Computed values

Compound & Space group & Functional & Volume [Å³/atom] \\
\hline
cubic SnZrBa$_{2}$O$_{6}$ & Fm$\bar{3}$m & DFT-PBE & 14.8 \\